DFT results

* SnHfO₄ [P4̄m2, no. 115]: r2SCAN mean atomic volume 11 A^3/atom
* TaTiGe [P4/nmm, no. 129], in the HfTaGe lattice: LDA mean density of states in a window of roughly ±0.2 eV centred on EF 0.621 states/eV per atom
* PtSnWS₆ [P3m1, no. 156], in the VSnPtS₆ lattice: r2SCAN+rVV10 mean NN distance 2.460 Å, average distance from the W site to its 6 nearest neighbors 2.465 Å
* Al₆Eu₂CaGe₆ [P3̄1m, no. 162]: PET-OMat-S (machine-learned potential) mean atomic volume 22 A^3/atom
* GaVO4 [Cmcm], +0.75% uniaxial strain along [100]: r2SCAN E(ε) − E(0) 0.398 meV/atom, longitudinal stress in uniaxial tension (+) or compression (−) 1.568 GPa
* Al₄GaPAs₄ [R3m, no. 160]: MACE-MPA-0 (machine-learned potential) lowest ω_opt(Γ) (< 0 if imaginary) 49.78 cm^-1
* In₃Sc₄N₇ [I4/mmm, no. 139], 12 GPa: mBEEF electron band mass 0.35 m_e
* LaCsSi₂O₆ [P4/mmm, no. 123], in the CsLaGe₂O₆ lattice: HSEsol calculated bandgap energy 1.7 eV
* Mg4Sn3GeAs8 [P1]: HSE06 calculated bandgap energy 1.4 eV
* GaZn₃Y₃La [R3̄m, no. 166], R3̄m ordered phase, 25% dissimilar pairs: HSE06 (remark: doubtful: it includes the strain energy of another functional's geometry) enthalpy of formation -0.4 eV per atom
* NiAu₃Mo [C2/c, no. 15]: PET-OMat-S (machine-learned potential) enthalpy of formation 0.2 eV per atom
* Ni₅CuFe [Imm2, no. 44]: SevenNet-0 (machine-learned potential) B0 188 GPa
* Sr₄Te₃ [R3̄m, no. 166], -0.8% uniaxial deformation along [11̄00]: r2SCAN lattice parameter a 4.648 Å, lattice parameter c 46.12 Å, density 4.211 g/cm^3, mean NN distance 3.326 Å, smallest first-neighbour distance of strontium 3.319 Å, distance from strontium to the furthest atom in its first coordination sphere 3.344 Å
* BaAu2HfSe4 [I222]: PBEsol lowest ω_opt(Γ) (< 0 if imaginary) 25.30 cm^-1
* InAg₆Ni₃Sb [Cm, no. 8], +1% uniaxial deformation along [010]: PBEsol mean atomic volume 16 A^3/atom
* Na2InH5 [P4/mmm]: PET-OMAD-S (machine-learned potential) mean atomic volume 14 A^3/atom